Computed values

Al₂₁Hf₁₇.₉O₄₈.₂N₁₂.₈ glass by r2SCAN (remark: a learned potential made the glass) -> static dielectric constant 14.9
Nb₁₅.₇Ti₁₅.₁O₆₉.₃ glass by r2SCAN (remark: a learned potential made the glass) -> static dielectric constant 28.6
Nb₁₂.₈Ti₇.₈Te₁₀.₆O₆₈.₈ glass by r2SCAN (remark: a learned potential made the glass) -> static dielectric constant 23.0
Ge₂₅.₉Zn₁₁.₁O₆₃ glass by r2SCAN (remark: a learned potential made the glass) -> static dielectric constant 9.07
amorphous Si66Al22B12 oxynitride with 52% N by r2SCAN (remark: a learned potential made the glass) -> static dielectric constant 7.05
amorphous In48Sn26Ga13Zn13 oxide by r2SCAN (remark: a learned potential made the glass) -> static dielectric constant 14.7
Ge₃Se₇ glass by r2SCAN (remark: a learned potential made the glass) -> static dielectric constant 7.64
IGTO glass (Sn:Ga:In = 72:18:10) by r2SCAN (remark: a learned potential made the glass) -> static dielectric constant 14.6
amorphous In70Sn25Ge5 oxide by r2SCAN (remark: a learned potential made the glass) -> static dielectric constant 15.4
Ca₁₆.₆Al₁₅.₃Si₉.₅O₅₈.₆ glass by r2SCAN (remark: a learned potential made the glass) -> static dielectric constant 10.3
Ti₂₁.₃La₉.₆Nb₃.₄O₆₅.₆ glass by r2SCAN (remark: a learned potential made the glass) -> static dielectric constant 25.7
(Al₀.₈₉La₀.₁₁)₂O₃ glass by r2SCAN (remark: a learned potential made the glass) -> static dielectric constant 11.2
Al₁₁.₇Sn₁₁.₃In₉.₁Ga₅.₇O₆₂.₃ glass by r2SCAN (remark: a learned potential made the glass) -> static dielectric constant 13.6
La₁₉.₄Zr₁₄.₆Ge₂.₆O₆₃.₄ glass by r2SCAN (remark: a learned potential made the glass) -> static dielectric constant 24.1
germanium-tellurium-selenium glass (20 at.% Ge, 58 at.% Te and 22 at.% Se) by r2SCAN (remark: a learned potential made the glass) -> static dielectric constant 27.6
Hf₂₀.₅Al₅.₅Zr₅.₅Si₂.₇O₆₅.₈ glass by r2SCAN (remark: a learned potential made the glass) -> static dielectric constant 17.0